[LAK on r2SCAN geometries] InGaZnO4 in the amorphous phase, O atom (bonded to 2 In, 1 Ga and 1 Zn; 2.52 Å from the defect) at an O vacancy holding one H (charge +1; as H on metal; the missing O was bonded to 2 In, 1 Ga and 1 Zn; nearest metals Ga at 2.0 Å, In at 2.3 Å, Zn at 2.3 Å, In at 2.4 Å and Zn at 3.3 Å) (remark: such values missed their lab check; a learned potential made the glass): ¹⁷O quadrupolar coupling constant C_Q = 1.80 MHz